DFT results

r2SCAN meta-GGA run on orthorhombic AlB4Dy [No. 55] finished: ρ(300 K) = 12.0 μΩ·cm
r2SCAN meta-GGA run on orthorhombic HfOZr2 [No. 52] finished: ρ(300 K) = 47.1 μΩ·cm
DFT (PBEsol) run on trigonal Ge2N10Sc3Ti4 [No. 164] finished: ρ(300 K) = 35.2 μΩ·cm
r2SCAN meta-GGA run on Na2CaSi4 [R-3m] finished: ρ(300 K) = 48.1 μΩ·cm